Simulation summary

formula  space group  case  theory  remark  theoretical band gap [eV]  measured
Si$_{2}$ZrGeO$_{8}$  I$\bar{4}$2m  -  HSE06@PBE  -  5.41  -
PdTl$_{6}$  P4/mmm  -  r²SCAN  -  0.00  -
nickel carbodiimide  P6$_{3}$/mmc  at the lattice parameters of PbCN$_{2}$  r²SCAN  doubtful  0.42  -
YAlGaN$_{3}$  Imm2  at the lattice parameters of YScGaN$_{3}$  r²SCAN  -  1.40  -
MoRu$_{2}$Ni  P4/mmm  at the lattice parameters of NbRu$_{2}$Ni  GGA-PBEsol  -  0.00  -
BaNiTe2O8  R-3  -  PBE0  -  3.72  -
As2Se3  C2/m  +2% uniaxial strain along [010]  rev-vdW-DF2  -  0.42  unstrained As2Se3 (amorphous): optical gap = 1.73 eV (300 K, bulk glass)
AgNCO  P21/m  -  HSE06+D3  -  4.48  -